DFT results

compound  case  theory  remark  passivation energy relative to N₂ and H₂ molecular reservoirs (negative = exothermic), E_F at midgap of amorphous InGaZn₄O₇ [eV]  ΔE for passivation by NH₃ with H₂ released, negative if exothermic, E_F at mid-gap of a-InGaZn₄O₇ [eV]
O-vacancy defect with NH added, near the a-Al₂O₃/a-InGaZn₄O₇ heterointerface  0.2 Å into the amorphous Al2O3 from interface 1  HISS  one site in one model; a nearby site is lower; a lower state of another sort isn't counted; a lower structure may be missing; not checked against measurements  0.48  1.70